| formula | space group | theory | remark | ΔE_mix vs. I4/mmm Fe2Co and I4/mmm Fe2Ni [meV per atom] |
|---|---|---|---|---|
| Fe8CoNi3 | C2/m | HSE12s | doubtful: the cell and its end members may not have kept one structure | -9.979 |
| monoclinic Fe8Co3Ni | C2/m | HSE12s | doubtful: the cell and its end members may not have kept one structure | -11.00 |